Simulation summary

| Formula | Symmetry | System | Functional | Remark | Initial-state Zr 3d binding-energy shift from the perfect crystal (one atom 1.7 Å from the defect's centre) [eV] | Initial-state Zr 3d binding-energy shift from the perfect crystal (one atom 2.2 Å from the defect's centre) [eV] | Initial-state Zr 3d binding-energy shift from the perfect crystal (one atom 2.5 Å from the defect's centre) [eV] | Initial-state Zr 3d binding-energy shift from the perfect crystal (one atom 3.5 Å from the defect's centre) [eV] | Initial-state Zr 3d binding-energy shift from the perfect crystal (one atom 4.1 Å from the defect's centre) [eV] |
|---|---|---|---|---|---|---|---|---|---|
| monoclinic zirconia | P2_1/c | H–O complex (H_i–O_i), defect charge +1, O site with CN = 3, host d(O–Zr) = 2.05–2.16 Å | r2SCAN | such values missed their lab check, which had only other elements | 0.41 | 0.39 | 0.33 | 0.42 | 0.16 |